r2SCAN+rVV10 predicts that the reaction Mo(CO)6 → Mo(CO)5* + CO (neutral ligand's displacement) on α-cristobalite SiO$_{2}$(101) terminated by 4.9 non-geminal single silanol groups per nm² (surface cell area 1.63 nm²) (remark: not checked against measurements) has an adsorption energy before reaction (negative if bound) of -0.55 eV, a reaction energy (from the separated reactants to the separated products) of 0.44 eV, a reaction energy (from the separated reactants to the adsorbed products, before desorption) of 0.25 eV and a desorption energy of the gaseous product of 0.19 eV.